Calculated properties

With r²SCAN, we obtain for the (1 0 4) facet of tetragonal Al1 Ir3 Mn4 (P4/mmm) an E_vac − EF of 4.65 eV.
Calculations on the (001) surface of Cr6PdGa4 (P4/mmm) with r²SCAN yield an E_vac − EF of 3.97 eV.
Calculations on the (1 1 0) facet of orthorhombic Fe2 H1 Rh2 (Cmce) with r²SCAN yield an E_vac − EF of 4.51 eV.
Calculations on the (0 0 1) facet of orthorhombic B1 O1 Ti3 (Pnma) with GGA-PBEsol yield an E_vac − EF of 3.02 eV.
Calculations on the (10-11) facet of hexagonal B5 Mn2 (P6_3/mmc) (spin-paired calculation) with GGA-PBEsol yield an E_vac − EF of 5.04 eV.
With r²SCAN, we obtain for the (11-22) facet of hexagonal Al1 Ga1 La1 (P-6m2) an E_vac − EF of 3.59 eV.
With r²SCAN, we obtain for the (1 3 0) facet of orthorhombic Ga1 Mn3 N1 (Cmcm) an E_vac − EF of 4.15 eV.
With r2SCAN+rVV10, we obtain for the (3 0 1) facet of orthorhombic Ba1 Mg1 Sb2 (Pnma) an E_vac − EF of 3.10 eV.
Calculations on the (1 0 0) facet of tetragonal Mg1 N4 Zr3 (I4/mmm) with r²SCAN yield an E_vac − EF of 2.06 eV.
With r²SCAN, we obtain for the (0001) facet of trigonal Ge1 Ir4 Mn1 (P-3m1) an E_vac − EF of 5.07 eV.
With r²SCAN, we obtain for the (11-22) surface of WCo3 (P-6m2) an E_vac − EF of 4.06 eV.
With r2SCAN+rVV10, we obtain for the (3 3 1) facet of cubic Co1 Fe1 V2 (Fm-3m) an E_vac − EF of 4.32 eV.